compound & case & functional & remark & result \\
\hline
bare β-Si3N4(10-10) & Cl atom (in BCl2; bonded to B; one of 2 alike) of reacted BCl3 (split into BCl2 (on N) and Cl (on Si)), coverage 0.76 per nm² & PBEsol ΔSCF on r2SCAN+rVV10 geometries & not checked against measurements; other products may be lower & E$_B$(Cl 2p3/2) − E$_B$(Cl 2p3/2, Cl bonded to B in BCl$_3$ gas) -1.52 eV \\
clean W(110) surface & Cl atom (in Cl3Si; bonded to Si, and to W of the surface; one of 2 alike) of the adsorbed product of the step SiCl4 → SiCl3* + Cl*, coverage 0.88 × 10¹⁴ cm⁻² & PBEsol ΔSCF on r2SCAN+rVV10 geometries & not checked against measurements; the product may have lower forms & BE(Cl 2p3/2) + Φ(adsorbate-free surface) − BE(Cl 2p3/2, Cl bonded to Si in SiCl$_4$ gas) -2.47 eV \\
clean Cu(111) surface & Cl atom (bonded to C; one of 2 alike) of intact adsorbed CCl4, coverage 1.14 × 10¹⁴ cm⁻² & PBEsol ΔSCF on r2SCAN+rVV10 geometries & not checked against measurements; at best metastable, as a reacted form is lower; a charge-transfer final state, so the main line may lie higher & BE(Cl 2p3/2) + Φ(adsorbate-free surface) − BE(Cl 2p3/2, Cl bonded to C in CCl$_4$ gas) -1.90 eV \\
bare (100) face of TiN & Cl atom (in Cl4W; bonded to W, and to Ti of the surface; one of 4 alike) of the adsorbed product of the step WCl5 → WCl4* + Cl*, coverage 0.86 × 10¹⁴ cm⁻² & PBEsol ΔSCF on r2SCAN+rVV10 geometries & not checked against measurements; may be in another magnetic state; the product may have lower forms & BE(Cl 2p3/2) + Φ(adsorbate-free surface) − BE(Cl 2p3/2, Cl bonded to H in HCl gas) -5.33 eV \\
clean rutile TiO$_2$(110) & Cl atom (in Cl3Ti; bonded to Ti, and to Ti of the surface; one of 2 alike) of the adsorbed product of the step TiCl4 → TiCl3* + Cl*, coverage 0.87 × 10¹⁴ cm⁻² & HSE06 ΔSCF on r2SCAN+rVV10 geometries & not checked against measurements; the product may have lower forms & E$_B$(Cl 2p3/2) − E$_B$(Cl 2p3/2, Cl bonded to Ti in TiCl$_4$ gas) -1.88 eV \\
Ru(0001), with a full layer of H in fcc hollows & Cl atom (bonded to In; one of 3 alike) of intact adsorbed InCl3, coverage 0.99 per nm² & r2SCAN ΔSCF on r2SCAN+rVV10 geometries & not checked against measurements & BE(Cl 2p3/2) + Φ(adsorbate-free surface) − BE(Cl 2p3/2, Cl bonded to In in InCl$_3$ gas) -3.53 eV; Cl 2p3/2 BE shift, initial-state part (adsorbate-free surface WF added, reference: Cl bonded to In in gas-phase InCl$_3$) -1.53 eV; electronic relaxation part of the work-function-corrected chlorine 2p3/2 XPS shift vs. Cl attached to In in InCl$_3$ vapour (Φ of the adsorbate-free surface added) -2.00 eV \\
bare Pt(111) & Cl atom (in Cl4W; bonded to W, and to Pt of the surface) of the adsorbed product of the step WCl5 → WCl4* + Cl*, coverage 0.94 per nm² & r2SCAN ΔSCF on r2SCAN+rVV10 geometries & not checked against measurements; the program warned about the relaxation's electronic state; the product may have lower forms & BE(Cl 2p3/2) + Φ(adsorbate-free surface) − BE(Cl 2p3/2, Cl bonded to H in HCl gas) -3.84 eV; Cl 2p3/2 BE shift, initial-state part (adsorbate-free surface WF added, reference: Cl bonded to H in gas-phase HCl) 0.72 eV; electronic relaxation part of the work-function-corrected chlorine 2p3/2 XPS shift vs. Cl attached to H in HCl vapour (Φ of the adsorbate-free surface added) -4.56 eV \\
uncovered (111) face of CoSi$_2$ with a terminal silicon–cobalt–silicon trilayer & Cl atom (in Cl2OW; bonded to W, and to Si and Co of the surface) of reacted WOCl4 (split into Cl2OW (on Co and Si), Cl (on Si) and Cl (on Co and Si)), coverage 0.91 × 10¹⁴ cm⁻² & RPBE ΔSCF on r2SCAN+rVV10 geometries & not checked against measurements; other products may be lower & BE(Cl 2p3/2) + Φ(adsorbate-free surface) − BE(Cl 2p3/2, Cl bonded to W in WOCl$_4$ gas) -1.69 eV \\
Mo(110) surface with a 1/2 ML (2×1) oxygen overlayer in threefold sites & Cl atom (bonded to Mo; one of 3 alike) of intact adsorbed MoOCl4, coverage 0.89 × 10¹⁴ cm⁻² & RPBE ΔSCF on r2SCAN+rVV10 geometries & not checked against measurements; partly dissociated, with a bond stretched by over 18%; at best metastable, as a reacted form is lower & BE(Cl 2p3/2) + Φ(adsorbate-free surface) − BE(Cl 2p3/2, Cl bonded to Mo in MoOCl$_4$ gas) -3.06 eV \\
bare Si(100), with buckled dimers (p(2×2)) & Cl atom (in Cl3Mo; bonded to Mo) of reacted MoCl5 (split into Cl3Mo (on Si) and 2 × Cl (on Si)), coverage 0.85 per nm² & PBEsol ΔSCF on r2SCAN+rVV10 geometries & not checked against measurements; other products may be lower & E$_B$(Cl 2p3/2) − E$_B$(Cl 2p3/2, Cl bonded to H in HCl gas) -4.39 eV \\
pristine (010) facet of Pnma NiSi (smallest lattice constant b) & Cl atom (in Cl4W; bonded to W, and to Ni of the surface; Cl-W 2.35 Å, Cl-surface Ni 2.43 Å) of reacted WCl5 (split into Cl4W (on Ni and Si) and Cl (on Si)), coverage 0.89 × 10¹⁴ cm⁻² & RPBE ΔSCF on r2SCAN+rVV10 geometries & not checked against measurements; the thin slab distorts; the surface is metastable, as it has a lower form; other products may be lower & BE(Cl 2p3/2) + Φ(adsorbate-free surface) − BE(Cl 2p3/2, Cl bonded to H in HCl gas) -4.23 eV \\
bare, unpassivated (001) surface of the monoclinic polymorph of HfO$_2$ & Cl atom (bonded to Ta, and to 2 Hf of the surface) of intact adsorbed TaCl5, coverage 0.95 × 10¹⁴ cm⁻² & HSE06 ΔSCF on r2SCAN+rVV10 geometries & not checked against measurements; the surface is metastable, as it has a lower form; at best metastable, as a reacted form is lower & Cl 2p3/2 core-electron binding-energy shift relative to molecular TaCl$_5$ in the gas phase, Cl bound to Ta, mean over 5 atoms -0.86 eV \\
fluorinated β-Ga2O3(010), with 2.9 terminal F and 8.7 bridging F per nm² & Cl atom (in Cl3Hf; bonded to Hf; one of 2 alike) of reacted HfCl4 (split into Cl3Hf (on F and Ga) and Cl (on Ga)), coverage 0.73 per nm² & HSE06 ΔSCF on r2SCAN+rVV10 geometries & not checked against measurements; the surface is metastable, as it has a lower form; other products may be lower & E$_B$(Cl 2p3/2) − E$_B$(Cl 2p3/2, Cl bonded to Hf in HfCl$_4$ gas) -1.01 eV \\
(OH + H)/Si$_{0.5}$Ge$_{0.5}$(100) (Si–OH and Ge–H on each dimer, alternate sides of the row) & Cl atom (bonded to H and 3 F) of intact adsorbed ClF3, coverage 0.82 × 10¹⁴ cm⁻² & r2SCAN ΔSCF on r2SCAN+rVV10 geometries & not checked against measurements; one random arrangement of the alloy; at best metastable, as a reacted form is lower; less sure, as electrons probably drifted into a level that the hole pulls down & ΔBE(Cl 2p3/2) vs. gas-phase ClF$_3$ (reference Cl bonded to 3 F) -6.47 eV; final-state component ΔE$_{final}$ of the Cl 2p3/2 shift from Cl bonded to 3 F in ClF$_3$ gas -4.23 eV \\
bare θ-TaN(0001), ending in Ta & Cl atom (bonded to 3 Ta of the surface; one of 2 alike) of reacted HfCl4 (split into Cl2Hf (on Ta) and 2 × Cl (on Ta)), coverage 1.12 × 10¹⁴ cm⁻² & PBEsol ΔSCF on r2SCAN+rVV10 geometries & not checked against measurements; the surface is metastable, as it has a lower form; other products may be lower & BE(Cl 2p3/2) + Φ(adsorbate-free surface) − BE(Cl 2p3/2, Cl bonded to Hf in HfCl$_4$ gas) -0.64 eV \\
bare (10-10) face of GaN & Cl atom (bonded to Ga of the surface) of reacted Si2Cl6 (split into Cl4Si2 (on Ga and N) and 2 × Cl (on Ga)), coverage 1.01 × 10¹⁴ cm⁻² & PBEsol ΔSCF on r2SCAN+rVV10 geometries & not checked against measurements; other products may be lower & E$_B$(Cl 2p3/2) − E$_B$(Cl 2p3/2, Cl bonded to Si in Si$_2$Cl$_6$ gas) -3.53 eV \\
hydroxyl-terminated hexagonal La$_2$O$_3$(0001) with a surface OH density of 10.0 nm⁻² & Cl atom (in Cl2HSi; bonded to Si; accepting an H bond from O; one of 2 alike) of reacted SiHCl3 (split into Cl2HSi (on O) and Cl (on La)), coverage 0.83 × 10¹⁴ cm⁻² & r2SCAN ΔSCF on r2SCAN+rVV10 geometries & not checked against measurements; one of several forms of this termination; the surface is metastable, as it has a lower form; other products may be lower; a little less sure, as it converged slowly & E$_B$(Cl 2p3/2) − E$_B$(Cl 2p3/2, Cl bonded to Si in SiHCl$_3$ gas) -2.59 eV; core-hole screening part of the Cl 2p3/2 CLS relative to Cl bonded to Si in an isolated SiHCl$_3$ molecule -1.09 eV \\
clean Ir(111) surface & Cl atom (bonded to 2 Ir of the surface) of the adsorbed product of the step MoCl4* → MoCl3* + Cl* (earlier: MoCl5 dissociates at its bond to Cl), coverage 0.98 × 10¹⁴ cm⁻² & r2SCAN ΔSCF on r2SCAN+rVV10 geometries & not checked against measurements; the product may have lower forms & BE(Cl 2p3/2) + Φ(adsorbate-free surface) − BE(Cl 2p3/2, Cl bonded to H in HCl gas) -3.75 eV; Cl 2p3/2 BE shift, initial-state part (adsorbate-free surface WF added, reference: Cl bonded to H in gas-phase HCl) 0.95 eV; electronic relaxation part of the work-function-corrected chlorine 2p3/2 XPS shift vs. Cl attached to H in HCl vapour (Φ of the adsorbate-free surface added) -4.70 eV \\
clean Ti(0001) surface & Cl atom (bonded to 3 Ti of the surface) of the adsorbed product of the step WCl5 → WCl4* + Cl*, coverage 0.84 × 10¹⁴ cm⁻² & r2SCAN ΔSCF on r2SCAN+rVV10 geometries & not checked against measurements; the product may have lower forms & BE(Cl 2p3/2) + Φ(adsorbate-free surface) − BE(Cl 2p3/2, Cl bonded to H in HCl gas) -3.15 eV; Cl 2p3/2 BE shift, initial-state part (adsorbate-free surface WF added, reference: Cl bonded to H in gas-phase HCl) 0.99 eV; electronic relaxation part of the work-function-corrected chlorine 2p3/2 XPS shift vs. Cl attached to H in HCl vapour (Φ of the adsorbate-free surface added) -4.14 eV \\
clean Rh(111) surface & Cl atom (bonded to Mo) of intact adsorbed MoCl5, coverage 1.01 × 10¹⁴ cm⁻² & PBEsol ΔSCF on r2SCAN+rVV10 geometries & not checked against measurements; includes a rearrangement of the slab; a charge-transfer final state, so the main line may lie higher & BE(Cl 2p3/2) + Φ(adsorbate-free surface) − BE(Cl 2p3/2, Cl bonded to H in HCl gas) -4.64 eV \\
clean Pd(111) surface & Cl atom (in Cl4W; bonded to W, and to Pd of the surface; one of 3 alike) of the adsorbed product of the step WCl5 → WCl4* + Cl*, coverage 0.95 × 10¹⁴ cm⁻² & RPBE ΔSCF on r2SCAN+rVV10 geometries & not checked against measurements; the product may have lower forms & BE(Cl 2p3/2) + Φ(adsorbate-free surface) − BE(Cl 2p3/2, Cl bonded to H in HCl gas) -4.08 eV \\
hydroxyl-terminated bixbyite In$_2$O$_3$(111) with 3.4 bridging OH groups per square nanometer & Cl atom (bonded to 2 In of the surface) of reacted SiMe3Cl (split into C3H9Si (on O) and Cl (on In)), coverage 0.56 × 10¹⁴ cm⁻² & HSE06 ΔSCF on r2SCAN+rVV10 geometries & not checked against measurements; other products may be lower & ΔBE(Cl 2p3/2) relative to gas-phase (CH3)3SiCl (Cl bonded to Si) -2.98 eV \\
AlN(0001) with H$_2$O adsorbed on a quarter of the first-layer Al atoms and OH on all the others & Cl atom (bonded to Si; accepting an H bond from O; one of 2 alike) of intact adsorbed SiCl4, coverage 1.00 × 10¹⁴ cm⁻² & HSE06 ΔSCF on r2SCAN+rVV10 geometries & not checked against measurements; the slab has an unscreened polarization field; the surface is metastable, as it has a lower form; partly dissociated, with a bond stretched by over 18%; a bond of the surface opens & E$_B$(Cl 2p3/2) − E$_B$(Cl 2p3/2, Cl bonded to Si in SiCl$_4$ gas) -2.53 eV \\
bare InP(110) & Cl atom (bonded to In of the surface) of reacted SiHCl3 (split into Cl2HSi (on P) and Cl (on In)), coverage 0.68 per nm² & r2SCAN ΔSCF on r2SCAN+rVV10 geometries & not checked against measurements; other products may be lower & E$_B$(Cl 2p3/2) − E$_B$(Cl 2p3/2, Cl bonded to Si in SiHCl$_3$ gas) -3.99 eV; Cl 2p3/2 binding-energy shift excluding final-state relaxation, relative to Cl bound to Si in gaseous SiHCl$_3$ -1.82 eV; core-hole screening part of the Cl 2p3/2 CLS relative to Cl bonded to Si in an isolated SiHCl$_3$ molecule -2.17 eV \\
surface-hydroxylated m-ZrO$_2$(-111) (4.5 OH_br/nm²) & Cl atom (bonded to Zr of the surface; accepting an H bond from O) of reacted HfCp2Cl2 (split into C10H10ClHf (on O) and Cl (on Zr)), coverage 0.75 × 10¹⁴ cm⁻² & r2SCAN ΔSCF on r2SCAN+rVV10 geometries & not checked against measurements; other products may be lower & core-level Cl 2p3/2 binding-energy shift (relative to Cl bonded to Hf in gaseous HfCp2Cl2) -1.61 eV; initial-state part of the Cl 2p3/2 shift (relative to Cl bonded to Hf in gaseous HfCp2Cl2) -0.52 eV; final-state (screening) part of the Cl 2p3/2 shift (relative to Cl bonded to Hf in gaseous HfCp2Cl2) -1.09 eV \\
gaseous chlorine trifluoride (ClF3) & Cl atom (bonded to 3 F), free molecule & CCSD(T) with a fixed core hole on r2SCAN+rVV10 geometries & - & E$_B$(Cl 2p3/2) − E$_B$(Cl 2p3/2, Cl bonded to H in HCl gas) 5.47 eV \\
α-cristobalite SiO$_2$(101) surface with 4.9 single silanol groups per nm² & Cl atom (in Cl3HOV; bonded to V; accepting 2 H bonds from O) of the adsorbed product of the step O-H* + VOCl3 → O-VCl3(OH)*, coverage 0.61 × 10¹⁴ cm⁻² & r2SCAN ΔSCF on r2SCAN+rVV10 geometries & not checked against measurements; the product may have lower forms & E$_B$(Cl 2p3/2) − E$_B$(Cl 2p3/2, Cl bonded to V in VOCl$_3$ gas) -2.39 eV; Cl 2p3/2 binding-energy shift excluding final-state relaxation, relative to Cl bound to V in gaseous VOCl$_3$ -1.63 eV; core-hole screening part of the Cl 2p3/2 CLS relative to Cl bonded to V in an isolated VOCl$_3$ molecule -0.76 eV \\
bare a-Al$_2$O$_3$ surface & Cl atom (bonded to Al, and to Al of the surface; Cl-Al 2.28 Å, Cl-surface Al 2.29 Å) of intact adsorbed AlCl3, coverage 0.90 × 10¹⁴ cm⁻² & HSE06 ΔSCF on r2SCAN+rVV10 geometries & not checked against measurements; one small patch, and a learned potential made the glass; partly dissociated, with a bond stretched by over 18%; a bond of the surface opens & E$_B$(Cl 2p3/2) − E$_B$(Cl 2p3/2, Cl bonded to Al in AlCl$_3$ gas) -0.45 eV \\